Task: estimate the HSE06 hybrid DFT result for triclinic Al3As4CuSeSi (P1).
Answer: theoretical band gap 1.82 eV

Q: What does r2SCAN meta-GGA give for LaPtTaO6 (P312) (temperature: 300)?
A: The lattice thermal conductivity along c at 300 K by the Boltzmann equation in r2SCAN is 3.33 W/(m K).

Task: estimate the DD-r²SCANH with spin-orbit coupling result for monoclinic Li5O5Sb (C2/m).
Answer: excess of the least direct gap over the band gap by DD-r2SCANH 0.39 eV

Q: What does r2SCAN meta-GGA give for trigonal O2TeY2 (P-3m1)?
A: The electronic permittivity is 5.95, the lowest optical vibration at Γ is 114 cm⁻¹ and the highest vibration at Γ, with the longitudinal shift is 573 cm⁻¹.

Task: estimate the r2SCAN meta-GGA result for the (010) surface of ZnGaGeN3 (Cc).
Answer: ionization potential 5.89 eV

Task: estimate the r2SCAN meta-GGA result for tetragonal sodium magnesium vanadium oxide NaMg4V3O12 (I-42d).
Answer: magnetic moment 0.00 μB/atom

Task: estimate the r2SCAN meta-GGA result for the (221) surface of Zr6InSb (Pm-3).
Answer: surface energy 1.56 J/m2

Q: What does anisotropic Eliashberg theory in r²SCAN give for rhombohedral titanium molybdenum carbide TiMo2C2 (R-3m) (spin-orbit: if heavy)?
A: The superconducting temperature by anisotropic Eliashberg theory in r2SCAN, with any correction for spin-orbit coupling is 13.4 K.

Q: What does r2SCAN meta-GGA give for the (010) surface plane of orthorhombic Co-Pt compound Co2Pt (Cmcm)?
A: The work function is 4.97 eV.

Task: estimate the r2SCAN meta-GGA result for cubic silver tin phosphide Ag3Sn5P6 (I-43m).
Answer: density 5.62 g/cm³, energy above competing phases 19 meV/atom and cohesive energy 3.27 eV/atom

Q: What does Boltzmann equation in the hybrid HSE06 give for rhombohedral Br3Li6Se4V (R3) (temperature: 300)?
A: The mean lattice thermal conductivity at 300 K by the Boltzmann equation in HSE06 is 2.18 W/(m K), the lattice thermal conductivity in its worst direction at 300 K by the Boltzmann equation in HSE06 is 2.17 W/(m K), the ratio of the best direction's lattice thermal conductivity to the worst's at 300 K by the Boltzmann equation in HSE06 is 1.02, the mean width of the phonons, as a share of their frequency, in HSE06 at 300 K is 3.3 % and the share of the lattice thermal conductivity that is tunnelling between modes at 300 K by the Boltzmann equation in HSE06 is 7.25 %.

Task: estimate the r²SCAN+D4 result for orthorhombic AsBiO3 (Pnn2).
Answer: lowest optical vibration at Γ -23 cm⁻¹ and highest vibration at Γ, with the longitudinal shift 747 cm⁻¹

Task: estimate the DFT (PBEsol) result for orthorhombic lanthanum titanium nitride LaTiN2 (Pnma).
Answer: bulk modulus 177 GPa

Q: What does r2SCAN meta-GGA give for hexagonal aluminum niobium oxide Al5Nb3O12 (P63/m)?
A: The density is 5.07 g/cm³, the energy above competing phases is 81 meV/atom and the cohesive energy is 6.52 eV/atom.

Task: estimate the r²SCAN+D4 result for Hf3TeSe5 (P31m).
Answer: shear modulus 20 GPa and Young's modulus 49 GPa

Q: What does isotropic Eliashberg theory in r²SCAN give for orthorhombic Ba-Ir-Au compound Ba6IrAu (Fdd2)?
A: The superconducting temperature by isotropic Eliashberg theory in r2SCAN is 0.0 K.

Task: estimate the r²SCAN+rVV10 result for trigonal As3Cl4Ga3Ge2H4 (P3m1).
Answer: theoretical band gap 1.15 eV

Q: What does r²SCAN+rVV10 give for the (10-1) surface of Na2SnGeI3Br3 (P21/m)?
A: The surface energy is 0.14 J/m2.

Q: What does r²SCAN+U give for V2WO8 (P21/c)?
A: The bulk modulus is 41 GPa.

Q: What does Boltzmann transport with scattering in proportion to the density of states (r²SCAN's bands fitted to HSE06's, with spin-orbit coupling) give for rhombohedral CdHgSeTe (R3m) (temperature: 300, bands: hse06, doping: 20)?
A: The Seebeck coefficient with 10²⁰ holes per cm³ at 300 K, with scattering in proportion to the density of states is 11 μV/K.

Q: What does r²SCAN+D4, from the Fermi surface give for tetragonal hafnium iodide HfI (P4/nmm)?
A: The mean plasma frequency is 1.65 eV.

Task: estimate the r²SCAN+rVV10 result for trigonal lithium bismuth selenide LiBiSe2 (P3m1).
Answer: formation energy -0.81 eV/atom

Task: estimate the DFT (PBEsol) result for the (211) surface plane of cubic Ti-Ta-Ru compound TiTaRu2 (Fm-3m).
Answer: surface energy 2.69 J/m2

Q: What does Ziman's formula (on r²SCAN's electron-phonon coupling, with PBEsol's spin-orbit correction) give for tetragonal potassium zinc antimonide KZn2Sb2 (I4/mmm) (spin-orbit: if heavy)?
A: The rise of the phonon-limited resistivity with temperature at 300 K in r2SCAN, with any correction for spin-orbit coupling is 0.340 % per K.